{"formula": "o-O5P2", "xc": "r2SCAN meta-GGA", "E_form [eV/atom]": -2.1, "measured": "formation enthalpy -3096 kJ/mol for P4O10 (orthorhombic, 298 K)"}
{"formula": "triclinic In2PdSe6Si", "sg": "P-1", "xc": "r2SCAN+rVV10", "E_form [eV/atom]": -0.5}